First-principles data

| crystal | space group | method | ε_s |
|---|---|---|---|
| ZrP2O6F2 | P-3m1 | r2SCAN and r2SCAN+rVV10 | 7 |
| AlAgTeSe | I2_12_12_1 | r2SCAN and r2SCAN+rVV10 | 9 |
| SrZnO2 | Pnma | r2SCAN meta-GGA | 13 |
| HfCu2Ba2Se5 | C2/m | r2SCAN and r2SCAN+rVV10 | 27 |
| Au2Ba5O8 | I4/mmm | r2SCAN meta-GGA | 17 |
| KYTe2O6 | Pnma | r2SCAN meta-GGA | 9 |
| HfCa3Si2O9 | P2_1/c | r2SCAN meta-GGA | 11 |
| Sc3Cu2CsTe6 | C2/m | r2SCAN and r2SCAN+rVV10 | 19 |
| Ga2Ca3N4 | C2/c | r2SCAN meta-GGA | 19 |
| MoSnCa2O6 | P2_1/c | r2SCAN and HSE06 | 19 |
| CdIn2Se4 (cadmium indium selenide) | P-42m | r2SCAN and r2SCAN+rVV10 | 10 |
| fergusonite gadolinium orthoniobate | - | DFT (PBEsol) | 22 |